Computed values

alpha-aluminum oxide (#167), fluorine at the oxygen position adjacent to hafnium at the aluminum position; HSE06 hybrid DFT (remark: some electrons of F_O–Hf_Al(-3) may be the host's own; some electrons of Hf_Al(-2) may be the host's own); binding energy (positive if they attract) (F_O(-1) + Hf_Al(-2) → F_O–Hf_Al(-3)) 2.70 eV
C9H7BrCuN3O2 (P-1), (110) surface, ending in CuH over H, from the bulk band edges; HSE06 hybrid DFT; electron affinity 3.2 eV